DFT results

- Zr2CN in P3m1: r²SCAN density of states within about 0.4 eV of the Fermi level 0.240 states/eV per atom
- Ta4W4CuRu in Cmmm: LDA density of states within about 0.4 eV of the Fermi level 0.689 states/eV per atom
- Hf3C in Immm: optB88-vdW density of states within about 0.4 eV of the Fermi level 0.772 states/eV per atom
- TiRh in Cmcm: GGA-PBEsol density of states within about 0.4 eV of the Fermi level 0.965 states/eV per atom
- TiTaCN in P31m, on the lattice of VTaCN: SOGGA density of states within about 0.4 eV of the Fermi level 0.425 states/eV per atom
- Y3AlN in Pm-3m: HSE06 density of states within about 0.4 eV of the Fermi level 0.341 states/eV per atom, highest zone-centre vibration of the computed cell 432.9 cm⁻¹
- AgPSe in Pnma: LAK density of states within about 0.4 eV of the Fermi level 0.095 states/eV per atom
- HfNbTa2Ge2 in Cmcm, at 2.5 GPa: r2SCAN+SOC density of states within about 0.4 eV of the Fermi level 0.397 states/eV per atom